DFT results

## splitting of CH2N(CH2)NH2* into co-products CH2NCH2* and NH2* on the (111) face of iridium
harmonic transition-state theory on rev-vdW-DF2 results
remark: this method missed its lab check on barriers
log10 k_fwd (s⁻¹) at 200 °C: 3.9
log10 k_fwd (s⁻¹) at 300 °C: 5.9
log10 k_fwd (s⁻¹) at 400 °C: 7.3
log10 of the reverse reaction rate per site in s⁻¹ at unit coverages and 300 °C: -0.8

## loss of one H atom from adsorbed CCHCH2CCCH2CH2CO to the Ru(0001) surface, leaving CCHCHCCCH2CH2CO* and H*
harmonic transition-state theory on RPBE//rev-vdW-DF2 results
log10 k_fwd (s⁻¹) at 200 °C: 7.6
log10 k_fwd (s⁻¹) at 300 °C: 8.6
log10 k_fwd (s⁻¹) at 400 °C: 9.3
log10 of the reverse reaction rate per site in s⁻¹ at unit coverages and 300 °C: 6.1

## splitting of CHCC* into co-products CH* and C2* on the (321) face of molybdenum
harmonic transition-state theory on r2SCAN+rVV10//rev-vdW-DF2 results
remark: the same calculation in rev-vdW-DF2 missed its lab check on barriers
log10 k_fwd (s⁻¹) at 200 °C: 5.0
log10 k_fwd (s⁻¹) at 300 °C: 6.4
log10 k_fwd (s⁻¹) at 400 °C: 7.4
log10 of the reverse reaction rate per site in s⁻¹ at unit coverages and 300 °C: 2.9

## Al(CH3CH(CH2)CH3)Cl_ads → Al(CH3CH(CH2)CH3)_ads + Cl_ads on RuAl(100) (Al termination)
harmonic transition-state theory on rev-vdW-DF2 results
remark: this method missed its lab check on barriers
log10 k_fwd (s⁻¹) at 200 °C: 7.0
log10 k_fwd (s⁻¹) at 300 °C: 8.0
log10 k_fwd (s⁻¹) at 400 °C: 8.8
log10 of the reverse reaction rate per site in s⁻¹ at unit coverages and 300 °C: 11.3

## the reaction Al(N(CH3)2)3Cl* → Al(N(CH3)2)2Cl* + N(CH3)2* on Al-terminated γ-TiAl(110)
harmonic transition-state theory on optB88-vdW//rev-vdW-DF2 results
remark: the same calculation in rev-vdW-DF2 missed its lab check on barriers
log10 k_fwd (s⁻¹) at 200 °C: 6.8
log10 k_fwd (s⁻¹) at 300 °C: 7.9
log10 k_fwd (s⁻¹) at 400 °C: 8.6
log10 of the reverse reaction rate per site in s⁻¹ at unit coverages and 300 °C: 2.9

## the reaction Ti(N(CH3)2)2(NH3)* → Ti(HN(CH3)2)(N(CH3)2)(NH2)* on N/Ti-terminated TiN(100)
harmonic transition-state theory on rev-vdW-DF2 results
remark: this method missed its lab check on barriers
log10 k_fwd (s⁻¹) at 200 °C: 4.5
log10 k_fwd (s⁻¹) at 300 °C: 6.0
log10 k_fwd (s⁻¹) at 400 °C: 7.1
log10(k_−1/s⁻¹), reverse step, T = 300 °C: 6.1

## Al(N(CH3)2)3I* → Al(N(CH3)2)3* + I* on the Al-terminated Al3Ti(110) surface
harmonic transition-state theory on r2SCAN+rVV10//rev-vdW-DF2 results
remark: the same calculation in rev-vdW-DF2 missed its lab check on barriers
log10 k_fwd (s⁻¹) at 200 °C: 6.7
log10 k_fwd (s⁻¹) at 300 °C: 8.0
log10 k_fwd (s⁻¹) at 400 °C: 8.8
log10 of the reverse reaction rate per site in s⁻¹ at unit coverages and 300 °C: 1.9

## PF3(ads) → PF2(ads) + F(ads) on Ni-terminated δ-Ni2Si(100) (axes b < a < c)
harmonic transition-state theory on rev-vdW-DF2 results
remark: this method missed its lab check on barriers
log10 k_fwd (s⁻¹) at 200 °C: 0.7
log10 k_fwd (s⁻¹) at 300 °C: 2.9
log10 k_fwd (s⁻¹) at 400 °C: 4.4
log10 of the reverse reaction rate per site in s⁻¹ at unit coverages and 300 °C: 1.8
log10 of the fraction of gas-phase collisions with the surface that lead to reaction at 300 °C: -0.3

## MoCl5* dissociation into MoCl4* and Cl* on the Si-terminated (112) surface of tetragonal MoSi2 with 19.4 preadsorbed Mo atoms per nm², 1.24 nm² cell
harmonic transition-state theory on rev-vdW-DF2 results
remark: this method missed its lab check on clean surfaces' barriers; the surface itself rearranges; the layer rearranges into a lower form than its reference; an adsorbed state may be short-lived; it may split as it lands; the saddle has no imaginary mode on a rigid slab; may be too fast, as any rise to the separated fragments isn't counted; further bonds break past the saddle
log10 k_fwd (s⁻¹) at 200 °C: 10.8
log10 k_fwd (s⁻¹) at 300 °C: 11.2
log10 k_fwd (s⁻¹) at 400 °C: 11.4

## SiHI(a) → SiI(a) + H(a) on NiSi(111)-Ni/Si
harmonic transition-state theory on optB88-vdW//rev-vdW-DF2 results
remark: the same calculation in rev-vdW-DF2 missed its lab check on barriers; the saddle has no imaginary mode on a rigid slab
log10 k_fwd (s⁻¹) at 200 °C: 6.9
log10 k_fwd (s⁻¹) at 300 °C: 7.9
log10 k_fwd (s⁻¹) at 400 °C: 8.6
log10 of the reverse reaction rate per site in s⁻¹ at unit coverages and 300 °C: 1.5

## elementary step SiHI3* → SiI3* + H* over the silicon-terminated (021) facet of C49-phase TiSi2 (axis convention a < c < b)
harmonic transition-state theory on r2SCAN+rVV10//rev-vdW-DF2 results
remark: the same calculation in rev-vdW-DF2 missed its lab check on barriers
log10 k_fwd (s⁻¹) at 200 °C: 12.2
log10 k_fwd (s⁻¹) at 300 °C: 12.2
log10 k_fwd (s⁻¹) at 400 °C: 12.3
log10 of the fraction of gas-phase collisions with the surface that lead to reaction at 300 °C: -0.5

## the reaction Rh(CH2CHCHCH2)(Cp)* + O* → Rh(CH2CHCCH2)(Cp)* + OH* on Rh(211)
harmonic transition-state theory on RPBE//rev-vdW-DF2 results
log10 of the forward reaction rate per site in s⁻¹ at unit coverages and 200 °C: -1.4
log10 of the forward reaction rate per site in s⁻¹ at unit coverages and 300 °C: 1.0
log10 of the forward reaction rate per site in s⁻¹ at unit coverages and 400 °C: 2.7
log10 of the reverse reaction rate per site in s⁻¹ at unit coverages and 300 °C: -5.9

## surface reaction WO2Cl2(ads) + H(ads) → WO2Cl(ads) + HCl(ads) on W(110)
harmonic transition-state theory on rev-vdW-DF2 results
remark: this method missed its lab check on barriers; a pose with a barely broken bond is lower; probably too high; no saddle, and the path may rise further
log10 of the forward reaction rate per site in s⁻¹ at unit coverages and 200 °C: -7.3
log10 of the forward reaction rate per site in s⁻¹ at unit coverages and 300 °C: -3.4
log10 of the forward reaction rate per site in s⁻¹ at unit coverages and 400 °C: -0.6

## reaction Mo((CH3)3CN)2(NH)* → Mo((CH3)3CN)(NH)* + (CH3)3CN* on Mo/N-terminated β-Mo2N(001)
harmonic transition-state theory on optB88-vdW//rev-vdW-DF2 results
remark: the same calculation in rev-vdW-DF2 missed its lab check on barriers; the program warned about an electronic state
log10 k_fwd (s⁻¹) at 200 °C: 1.7
log10 k_fwd (s⁻¹) at 300 °C: 3.6
log10 k_fwd (s⁻¹) at 400 °C: 5.0
log10 of the reverse reaction rate per site in s⁻¹ at unit coverages and 300 °C: 2.4

## reaction Al(N(CH3)2)2(Me-amd)* → Al(N(CH3)2)2* + Me-amd* on Al-terminated θ-CuAl2(001), Me-amd: N,N'-dimethylacetamidinate
harmonic transition-state theory on RPBE//rev-vdW-DF2 results
log10 k_fwd (s⁻¹) at 200 °C: 13.0
log10 k_fwd (s⁻¹) at 300 °C: 13.1
log10 k_fwd (s⁻¹) at 400 °C: 13.1
log10 of the reverse reaction rate per site in s⁻¹ at unit coverages and 300 °C: 2.5
log10 of the fraction of gas-phase collisions with the surface that lead to reaction at 300 °C: -10.8

## the reaction SiH3SiHSiH3* → SiH3SiH* + SiH3* on Co/Si-terminated CoSi2(110)
harmonic transition-state theory on optB88-vdW//rev-vdW-DF2 results
remark: the same calculation in rev-vdW-DF2 missed its lab check on barriers; an adsorbate has partly split; the barrier may be far too high, as the path may not begin at the reactant's lowest pose; no saddle, as the path falls straight to the products
log10 k_fwd (s⁻¹) at 200 °C: 7.5
log10 k_fwd (s⁻¹) at 300 °C: 8.6
log10 k_fwd (s⁻¹) at 400 °C: 9.3

## NO* dissociation into N* + O* over Si-terminated PtSi(011) (axis order b < a < c)
harmonic transition-state theory on rev-vdW-DF2 results
remark: this method missed its lab check on barriers
log10 k_fwd (s⁻¹) at 200 °C: 8.7
log10 k_fwd (s⁻¹) at 300 °C: 9.5
log10 k_fwd (s⁻¹) at 400 °C: 10.0

## AlH3(N(CH3)3)(a) → AlH3(a) + N(CH3)3(a) on mixed Al/Sc-terminated Al3Sc (111)
harmonic transition-state theory on r2SCAN+rVV10//rev-vdW-DF2 results
remark: the same calculation in rev-vdW-DF2 missed its lab check on barriers; it probably has a faster way to split
log10 k_fwd (s⁻¹) at 200 °C: 5.9
log10 k_fwd (s⁻¹) at 300 °C: 7.2
log10 k_fwd (s⁻¹) at 400 °C: 8.2
log10 of the reverse reaction rate per site in s⁻¹ at unit coverages and 300 °C: 6.3
log10 of the fraction of gas-phase collisions with the surface that lead to reaction at 300 °C: 0.0

## reaction Ni(CH3CH(CH3)NCHCNCH(CH3)CH3)(iPr-dad)* → Ni(iPr-dad)* + CH3CH(CH3)NCHCNCH(CH3)CH3* on Si-terminated NiSi2(111), iPr-dad: 1,4-diisopropyl-1,4-diazabutadiene
harmonic transition-state theory on RPBE//rev-vdW-DF2 results
log10 k_fwd (s⁻¹) at 200 °C: 0.1
log10 k_fwd (s⁻¹) at 300 °C: 2.3
log10 k_fwd (s⁻¹) at 400 °C: 3.9
log10 of the reverse reaction rate per site in s⁻¹ at unit coverages and 300 °C: -4.1

## the reaction Rh(acac)(CO)2* → Rh(CO)2* + acac* on Al/Rh-terminated RhAl(110), acac: acetylacetonate
harmonic transition-state theory on optB88-vdW//rev-vdW-DF2 results
remark: the same calculation in rev-vdW-DF2 missed its lab check on barriers; the barrier may be too low, as DFT didn't follow the whole path
log10 k_fwd (s⁻¹) at 200 °C: 11.4
log10 k_fwd (s⁻¹) at 300 °C: 11.9
log10 k_fwd (s⁻¹) at 400 °C: 12.3
log10 of the reverse reaction rate per site in s⁻¹ at unit coverages and 300 °C: 4.8
log10 of the fraction of gas-phase collisions with the surface that lead to reaction at 300 °C: 0.0

## the reaction CHCHCC* → CHCC* + CH* on Cu(111)
harmonic transition-state theory on rev-vdW-DF2 results
remark: this method missed its lab check on barriers
log10 k_fwd (s⁻¹) at 200 °C: -7.2
log10 k_fwd (s⁻¹) at 300 °C: -3.8
log10 k_fwd (s⁻¹) at 400 °C: -1.3
log10 of the reverse reaction rate per site in s⁻¹ at unit coverages and 300 °C: 9.7

## CH2CHCH* → C2H2* + CH2* on Si-terminated RhSi(011) (MnP-type, b < a < c)
harmonic transition-state theory on r2SCAN+rVV10//rev-vdW-DF2 results
remark: the same calculation in rev-vdW-DF2 missed its lab check on barriers
log10 k_fwd (s⁻¹) at 200 °C: -5.0
log10 k_fwd (s⁻¹) at 300 °C: -1.9
log10 k_fwd (s⁻¹) at 400 °C: 0.3
log10 of the reverse reaction rate per site in s⁻¹ at unit coverages and 300 °C: 3.4

## PF2(ads) → PF(ads) + F(ads) on Si-terminated IrSi(011) (axes b < a < c)
harmonic transition-state theory on RPBE//rev-vdW-DF2 results
log10 k_fwd (s⁻¹) at 200 °C: 8.3
log10 k_fwd (s⁻¹) at 300 °C: 9.1
log10 k_fwd (s⁻¹) at 400 °C: 9.6
log10 of the reverse reaction rate per site in s⁻¹ at unit coverages and 300 °C: 0.2

## B–O bond cleavage in adsorbed BO, leaving B* and O*, on NiAl(110) with mixed Al/Ni termination
harmonic transition-state theory on optB88-vdW//rev-vdW-DF2 results
remark: the same calculation in rev-vdW-DF2 missed its lab check on barriers; the barrier may be too low, as DFT didn't follow the whole path
log10 k_fwd (s⁻¹) at 200 °C: -2.4
log10 k_fwd (s⁻¹) at 300 °C: 0.2
log10 k_fwd (s⁻¹) at 400 °C: 2.0
log10 of the reverse reaction rate per site in s⁻¹ at unit coverages and 300 °C: 6.4